DFT results

crystal, symmetry, functional, result
Ru2Ni2SrBaGe4, C222, HSE, atomic volume 19.6 A^3/atom
Cs2TeCl4Br2, I4/mmm, r²SCAN, a 7.660 angstrom; length of lattice vector c 10.59 angstrom; crystallographic density D_x 3.714 g/cm3; ⟨d_NN⟩ 2.869 angstrom